Computed values

- interstitial O in loosely packed, low-density amorphous InGaZnO4 (5.53 g/cm³), at a site where it rests at charge 0 as a peroxide ion, with O bonded to Zn at 2.00 Å, In at 2.12 Å, Zn at 2.35 Å, In at 2.64 Å, and O bonded to In at 2.09 Å: HSE06 (remark: a learned potential made the glass; not checked against measurements, and a related check on crystals missed; the RPA puts such levels lower in energy; one site in one model) E_c − ε(0/2−) 1.52 eV